Computed values

According to hybrid DFT (HSE06), a Pt interstitial (Pt$_{\mathrm{i}}$) in 4H-SiC (net spin 0 μB at charge +2 and 1 μB at charge +1) (remark: such values missed their lab check) has a ΔE$_{rel}$ at q = +2, initial geometry q = +1 of 0.68 eV, a Huang-Rhys parameter for charge state +2, from the relaxed geometry of charge state +1 of 24, an energy of the effective phonon mode at charge +2, 1D configuration coordinate for the +2/+1 transition of 26 meV, a ΔE$_{rel}$ at q = +1, initial geometry q = +2 of 0.48 eV, a Huang-Rhys parameter for charge state +1, from the relaxed geometry of charge state +2 of 18 and an energy of the effective phonon mode at charge +1, 1D configuration coordinate for the +2/+1 transition of 22 meV.